DFT results

wurtzite aluminium nitride (space group P6_3mc), Y_Al–N_i complex, charge +1, spin 1, about C1 symmetry, nucleus: Al with 5 N at 1.85 to 2.30 Å, 2.3 Å from the atom with the most spin | HSE06 | ²⁷Al quadrupolar coupling constant: 17.4 MHz | ηQ: 0.21 | N↑ − N↓ in the atom's Voronoi cell: 0.020 electrons | site-projected net spin of s character (PAW sphere): 0.001 electrons | atomic p spin population ρp (PAW sphere): 0.002 electrons | atomic d spin population ρd (PAW sphere): 0.010 electrons